Compound; Space group; experimental value; Functional; ρ [g/cm³]; Average nearest-neighbor distance [Å]; Unit-cell parameter a [Å]; Lattice constant c [Å]; Average distance from the Ti site to its 6 nearest neighbors [Å]
TiS2; P63mc; TiS2 (hexagonal, P-3m1): density = 3.22 g/cm³; PBE+D3(BJ); 3.359; 2.408; 3.358; 11.34; 2.409